First-principles data

titanite-type TaAlCaO5(001), top layer a half layer of CaAlO, then O, from the bulk band edges | HSE06 | conduction band minimum below the vacuum level: 2.19 eV
4H-carborundum in P6_3mc, C_Si–Al_Si complex | r2SCAN | (0/-1) acceptor level above the valence band: 0.16 eV
w-aluminium nitride, C_N–B_Al complex | PBE0 | binding energy of the complex for (B_Al–C_N)^+2 from B_Al^+1 + C_N^+1 (positive if bound): 1.80 eV | binding energy of the complex for (B_Al–C_N)^0 from B_Al^0 + C_N^0 (positive if bound): 0.79 eV | binding energy of the complex for (B_Al–C_N)^-1 from B_Al^0 + C_N^-1 (positive if bound): 0.47 eV
O1-NiO2 in P-3m1, interstitial O, in equilibrium with the phases into which the crystal would decompose | r²SCAN+rVV10 with HSE06 band edges (remark: further charges may be stable) | formation energy at the VBM for charge state 0: 1.64 eV